zircon LuVO4, bromine at the oxygen position, 1 in 24 by N12 (remark: doubtful: it includes the strain energy of another functional's geometry) → energy of substitution 4.72 eV
Fe2Co3Pd3 [P-4m2], neutral B interstitial, 32-atom cell, from the pure elements by r²SCAN → formation enthalpy 0.35 eV
LaScTiIr2 [I-4m2], (100)-oriented surface, 4.3 Å film by r²SCAN+D3(BJ)-ATM → electron work function 3.03 eV
Au6Zn8Sn [R-3], nickel at the zinc position (6-fold site), 1 in 16 by BEEF-vdW → average DOS within approximately ±0.4 eV of the Fermi level 0.318 states/eV per atom
CuNi3Sn2Sb [Cm] by SevenNet-l3i5 (machine-learned potential) → bulk modulus B0 102 GPa
UPdIn [P-62m] by GGA-PBEsol → cell volume per atom 20.8 Å^3/atom
Mn3FeB4 [Pm], platinum at the iron position, 1 in 4 by LDA (VWN) → average DOS within approximately ±0.4 eV of the Fermi level 0.643 states/eV per atom, DOS spin polarization near EF -5.66 %, total spin magnetic moment of the cell 24.41 Bohr magnetons, largest single-site spin moment (m_max) 1.690 Bohr magnetons
AgAl3 [Pmmn], (010)-oriented surface, 8.0 Å film by EAM (force field) → γ_surf 0.96 J m⁻²